DFT results

SevenNet-l3i5 (machine-learned potential) gives Ca5OTe4 [I4/mmm] a ΔHf of -1.72 eV/atom. PBE+D3(BJ) predicts that ordered InSe0.75S0.25 [P3m1, no. 156] has a ΔHf of -0.51 eV/atom. DFT-PBEsol predicts that Ta2O5 (tantalum pentoxide) [I4/mmm, no. 139] (remark: doubtful: it includes the strain energy of another functional's geometry) has a ΔHf of -2.69 eV/atom. When Ta2O5 (phase not stated) is measured, the formation enthalpy is -2100 kJ/mol, or -3.1 eV/atom (298 K). rSCAN gives Mg2TlIn [F-43m] a ΔHf of 0.05 eV/atom. DFT-PBEsol predicts that Sr2CdWO6 [Imm2, no. 44] has a ΔHf of -2.39 eV/atom. PET-OMat-S (machine-learned potential) gives Ga4NPSb2 [R3m] a ΔHf of 0.03 eV/atom. PET-OMat-S (machine-learned potential) gives FeCo3 [C2/m, no. 12] a ΔHf of 0.02 eV/atom. DFT-PBE gives Cs2AuGaCl6 [Fm-3m, no. 225] a ΔHf of -1.29 eV/atom. DFT-PBEsol gives NaLi2S3 [Amm2, no. 38] a ΔHf of -0.88 eV/atom. DFT-PBE gives CrNbC [P2/m, no. 10] (remark: doubtful: it includes the strain energy of another functional's geometry) a ΔHf of -0.28 eV/atom. DFT-r2SCAN gives ordered Hg0.5Zn0.5Se [P3m1, no. 156] a ΔHf of -0.51 eV/atom. DFT-PBE predicts that ScY2AlO6 [R3] has a ΔHf of -3.34 eV/atom.